DFT results

Calculations on the etch step *GaF2 + HCl(g) → *GaF2-Cl + H (on 1 O) (HCl splitting its H-Cl bond) on β-Ga₂O₃(010) fluorinated to 2.9 terminal F and 8.7 bridging F per nm² (at a site with one Ga that starts bonded to F at 1.75, F at 1.99, O at 1.87, O at 1.87 and O at 2.05 Å, 1.37 nm² cell) with r2SCAN+rVV10 (remark: the surface is metastable, as it has a lower form) yield a Ga-Cl distance at the transition state (a bond that the reaction forms) of 2.43 Å, a scissile Cl–H bond length in the transition structure of 1.45 Å and a ν_imag(TS) (lower bound) of 560 cm-1.